First-principles data

orthorhombic PbGe₇O₁₆ [Cmmm] / HSE06 hybrid DFT / calculated band gap including spin-orbit coupling: 2.76 eV